## Al4GaRu4Ge(0 0 1) slab (space group Pmma), sites: 2
the study of adsorption in the RPA (on RPBE's orbitals and structures) results
RPA energy of CO bound to a single surface atom minus that at its lowest-energy other site: -0.02 eV

## ScBO3 (space group C2/c), (010) surface
r²SCAN results
surface energy per unit area: 0.85 J/m²

## B8 BaO
r²SCAN results
electron density-of-states effective mass: 1.27 m0
density of states effective mass of holes mdh: 2.83 m0
smallest vertical gap to the next band up among states near the conduction band edge: 2.28 eV
minimum directional electron effective mass: 0.50 m0
effective electron mass mn* in the direction of largest mass: 0.63 m0
energy separation between the CBM and the opposite-spin conduction band edge: 0.00 eV
expt.: BaO (phase not stated): electron mass 0.59 m_e (600 K, Hall mobility)

## Ta2Zr7N9 (space group Fm-3m), neutral N vacancy defect
r²SCAN results
ΔM_tot per vacancy: 0.00 μB

## wurtzite-derived BeSiN2
HSE results
magnetic moment: 0.00 Bohr magnetons per atom

## CsRbGa2O7B2 (space group C222_1)
r²SCAN results
magnetic moment: 0.00 Bohr magnetons per atom

## PbInHf3B4 (space group P3m1)
r²SCAN results
magnetic moment: 0.00 Bohr magnetons per atom

## chalcopyrite SnZnN2(1 1 1) slab
r²SCAN results
remark: may be polar
surface energy per unit area: 1.67 J/m²

## ScIn2GaO6 (space group Pna21), (001) surface
r²SCAN results
remark: may be polar
surface energy per unit area: 1.52 J/m²

## PbSrRb2F6 (space group P2_1/c)
r2SCAN+U results
compression modulus: 43 GPa

## CuYSeS (space group Pnma)
r²SCAN results
density: 4.94 g/cm³
cohesive energy: 4.89 eV atom⁻¹

## Ga2Li3N3(0001) slab (space group P3m1)
r²SCAN results
remark: may be polar
surface energy per unit area: 0.93 J/m²

## WNbC2 (space group P6_3/mmc)
r²SCAN results
density: 11.63 g/cm³
energy above the lowest-energy combination of other phases: 179 meV/atom
cohesive energy: 7.64 eV atom⁻¹
total DOS at the Fermi energy: 0.53 per eV per atom

## Pb2Hf3C2 (space group R-3m)
r²SCAN results
E_f: -0.66 eV atom⁻¹

## Ru2PtPdTe8(0 0 1) slab (space group P-1)
r2SCAN+rVV10 results
surface energy per unit area: 0.67 J/m²

## GdAgHg7Cd3Te4Se8 (space group P1)
r2SCAN+rVV10 results
E_f: -0.44 eV atom⁻¹

## VCuTl2Se4 (space group Fddd)
r2SCAN+rVV10 results
E_f: -0.60 eV atom⁻¹

## Y2MgPtW2O12 (space group P21)
r²SCAN results
E_f: -2.62 eV atom⁻¹

## LuPSe (space group Pnma)
r²SCAN results
compression modulus: 85 GPa

## Na2Si4O9 (space group Ccc2)
r2SCAN+rVV10 results
E_f: -2.86 eV atom⁻¹

## Mg4CdO5 (space group P21/m)
r2SCANh results
E_f: -2.53 eV atom⁻¹

## LiBeVO4 (space group R3), (01-12) surface
r²SCAN results
surface energy per unit area: 0.90 J/m²

## AlScSm (space group I4/mmm)
r²SCAN results
remark: 4f moments left out; the magnetic order is undecided
magnetic moment: 0.08 Bohr magnetons per atom

## TaZnMgLaO6 (space group P4_2/n)
r²SCAN results
density: 7.14 g/cm³
cohesive energy: 6.21 eV atom⁻¹